[transition-state theory on optB88-vdW//r2SCAN+rVV10] amorphous HfO2 with 6.7 OH per 100 Å² of surface, reaction O-H* + HfCl4 → O-HfCl3* + HCl at a full inhibitor layer of benzoic acid (bound by PhCOOH + OH* → C7H5O2* + H2O; 5.0 per nm²), 1.19 nm² supercell, gas pressure 10 Pa (remark: not checked against measurements; from a constrained structure, not a true saddle; one patch of a glass that a learned potential made; the final products' energy is unknown; with estimated vibrations): log10 of the net rate per site in s⁻¹, ignoring competing reactions (150 °C) = -44.8, log10 of the net rate per site in s⁻¹, ignoring competing reactions (250 °C) = -36.5, log10 of the net rate per site in s⁻¹, ignoring competing reactions (350 °C) = -30.8